Calculated properties

α-aluminum oxide, H in an interstitial position paired with a Ga-on-Al substitution, q = 0, S = 1/2, approximately C3 symmetry by PBEsol on HSE06 geometries (remark: this charge is never the stable one) → net spin on all the Al atoms 0.02 electrons, net spin on all the Ga atoms 0.01 electrons, net spin on all the H atoms 0.59 electrons, net spin on all the O atoms 0.39 electrons